Simulation summary

r²SCAN gives orthorhombic Bi<sub>2</sub>Nb<sub>2</sub>O<sub>9</sub>Sr (Cmc2<sub>1</sub>, No. 36) an elastic stiffness constant C<sub>44</sub> of 41.3 GPa, an elastic stiffness constant C<sub>55</sub> of 60.3 GPa and an elastic stiffness constant C<sub>66</sub> of 57.8 GPa. r²SCAN predicts that Al(OH)3 (P212121) has an elastic stiffness constant C<sub>44</sub> of 80.0 GPa, an elastic stiffness constant C<sub>55</sub> of 83.6 GPa and an elastic stiffness constant C<sub>66</sub> of 110 GPa.